First-principles data

compound & space group & system & method & remark & result \\
\hline
Ti8Co7Ir & I4/mmm & - & DFT (PBEsol) & - & total magnetic moment per atom 0.36 μ_B/atom \\
Fe2WCSn & P4/mmm, tetragonal & - & HISS & - & total magnetic moment per atom 0.83 μ_B/atom \\
Tl2LiMnH6 & P-3m1 & on the lattice of Cs2LiMnH6 & DFT (PBEsol) & doubtful & magnetocrystalline anisotropy energy (positive for an easy axis) -0.201 meV atom⁻¹; MAE density (easy axis if positive) -2.049 MJ/m³ \\
ordered Zr0.75Ti0.25O2 & P-43m, cubic & - & DD-r²SCANH & - & theoretical lowest direct band-gap energy E_dir 5.585 eV \\